Computed values

In2Ga4N5As [P3], neutral In_{i}, 36 atoms per supercell, pure elements as reference / r²SCAN / E_form 7.78 eV